Ba2CaAu3Bi4 (space group P-4m2) / r2SCAN+rVV10 / ρλ along the worst axis: 250 ×10⁻¹⁶ Ω m²
InHf₄MgC₂ (space group P6̄m2) / DFT (r2SCAN) / ρλ along the worst axis: 70.6 ×10⁻¹⁶ Ω m²
LiTbCu2P2 (space group P-3m1) / DFT (r2SCAN) / ρλ along the worst axis: 85.6 ×10⁻¹⁶ Ω m²
NiAs-type SnCu (space group P6₃/mmc) / DFT (r2SCAN) / ρλ along the worst axis: 11.3 ×10⁻¹⁶ Ω m²
LaSeS (space group P4/nmm) / DFT (r2SCAN) / ρλ along the worst axis: 738 ×10⁻¹⁶ Ω m²
AlMg₂Sc₃ (space group P4/mmm) / DFT (r2SCAN) / ρλ along the worst axis: 27.9 ×10⁻¹⁶ Ω m² / spin polarization of the current: -7 %
Mo₅W₂Nb₅ (space group C2/m) / DFT (r2SCAN) / ρλ along the worst axis: 9.00 ×10⁻¹⁶ Ω m²
Zn₃PdCa (space group Cmcm) / DFT (r2SCAN) / ρλ along the worst axis: 18.2 ×10⁻¹⁶ Ω m²
AlPt₃Mg₃ (space group Cmmm) / DFT (r2SCAN) / ρλ along the worst axis: 21.7 ×10⁻¹⁶ Ω m²
Ga₂Ta₅Ge (space group I4/mcm) / DFT (r2SCAN) / ρλ along the worst axis: 20.8 ×10⁻¹⁶ Ω m²
Pt₂Y₆Te₃S (space group C2/m) / r2SCAN+rVV10 / ρλ along the worst axis: 47.0 ×10⁻¹⁶ Ω m²
AgPd₂La₂ (space group P4/mbm) / DFT (r2SCAN) / ρλ along the worst axis: 18.8 ×10⁻¹⁶ Ω m²